Simulation summary

- MnAl3 in P42/mnm: r2SCAN optical reflectivity R at 450 nm 49 %, optical reflectivity R at 550 nm 50 %, optical reflectivity R at 633 nm 49 %, optical reflectivity R at 650 nm 49 %
- MgIn2Sn2 in P4/mbm: r2SCAN optical reflectivity R at 450 nm 80 %, optical reflectivity R at 550 nm 79 %, optical reflectivity R at 633 nm 79 %, optical reflectivity R at 650 nm 79 %
- PtBi2S in R-3m: r2SCAN optical reflectivity R at 450 nm 62 %, optical reflectivity R at 550 nm 64 %, optical reflectivity R at 633 nm 60 %, optical reflectivity R at 650 nm 59 %
- Au4GaBi5 in C2/m: r²SCAN+rVV10 optical reflectivity R at 450 nm 67 %, optical reflectivity R at 550 nm 71 %, optical reflectivity R at 633 nm 73 %, optical reflectivity R at 650 nm 73 %
- Sc2ZrAlO in P4/mmm: r2SCAN optical reflectivity R at 450 nm 53 %, optical reflectivity R at 550 nm 56 %, optical reflectivity R at 633 nm 58 %, optical reflectivity R at 650 nm 56 %
- Y3Mg3Pd2Ag in P-62m: r2SCAN optical reflectivity R at 450 nm 52 %, optical reflectivity R at 550 nm 62 %, optical reflectivity R at 633 nm 65 %, optical reflectivity R at 650 nm 64 %
- CaRh2As2 in I4/mmm: r2SCAN optical reflectivity R at 450 nm 45 %, optical reflectivity R at 550 nm 52 %, optical reflectivity R at 633 nm 53 %, optical reflectivity R at 650 nm 54 %
- La2IrSn2 in C2/m: r2SCAN optical reflectivity R at 450 nm 45 %, optical reflectivity R at 550 nm 46 %, optical reflectivity R at 633 nm 44 %, optical reflectivity R at 650 nm 45 %
- Sr2NiZnGa2 in Ibam: r2SCAN optical reflectivity R at 450 nm 49 %, optical reflectivity R at 550 nm 54 %, optical reflectivity R at 633 nm 59 %, optical reflectivity R at 650 nm 59 %
- Rh5In6 in Immm: r2SCAN optical reflectivity R at 450 nm 42 %, optical reflectivity R at 550 nm 48 %, optical reflectivity R at 633 nm 51 %, optical reflectivity R at 650 nm 52 %
- La3Pt4Ge2 in C2/m: r2SCAN optical reflectivity R at 450 nm 41 %, optical reflectivity R at 550 nm 43 %, optical reflectivity R at 633 nm 56 %, optical reflectivity R at 650 nm 56 %
- CuAu in Pmma: r2SCAN optical reflectivity R at 450 nm 54 %, optical reflectivity R at 550 nm 63 %, optical reflectivity R at 633 nm 69 %, optical reflectivity R at 650 nm 72 %